Computed values

AlCrTaO6 in P42nm by r²SCAN → cohesive energy with spin-orbit coupling 6.32 eV/atom
CrTaF6 in I4/mmm by r²SCAN → cohesive energy with spin-orbit coupling 5.06 eV/atom
monoclinic CuPt2S4 in P2/m by r²SCAN → cohesive energy with spin-orbit coupling 4.14 eV/atom
β-TaON in P21/c by r²SCAN → cohesive energy with spin-orbit coupling 7.22 eV/atom
1T-platinum disulfide in P-3m1 by r2SCAN+rVV10 → cohesive energy with spin-orbit coupling 4.34 eV/atom; vs lab value: cohesive energy = 4.25 eV per atom (heats of formation)